Simulation summary

When a (013)-oriented surface of lithium thorium nitride (LiTh₂N₃) (Immm) is calculated with DFT-r2SCAN, the E_surf is 0.96 J/m². When KSbF6 (P42/mcm) is calculated with DFT-r2SCAN, the atomic volume is 16.6 A^3/atom. We ran DFT-r2SCAN on Sr₄SnSe₂S₃ (R3̄m) and found that its atomic volume is 28.3 A^3/atom. When the (010) surface of CsRbSc2O4 (Pc) is calculated with r²SCAN+rVV10, the ionization potential (IP) is 3.85 eV. When NaSiO(OH)₃ (P3̄1c) is calculated with r²SCAN+rVV10, the density is 2.29 g/cm³, the energy relative to competing phases is 27 meV per atom and the E_coh is 4.60 eV/atom. When intermetallic Ta₁₀NbPd (P4/mmm) is calculated with DFT-r2SCAN, the modulus of rigidity (G) is 68 GPa and the tensile modulus is 184 GPa. We ran DFT-r2SCAN on titanium niobium carbide (Ti₃NbC₄) (Pm3̄m) and found that its density is 5.64 g/cm³, its energy relative to competing phases is 3 meV per atom and its DOS at the Fermi level is 0.23 per eV per atom. We ran r²SCANh on CdSb₃₂O₄₇ (P1) and found that its calculated bandgap is 1.90 eV.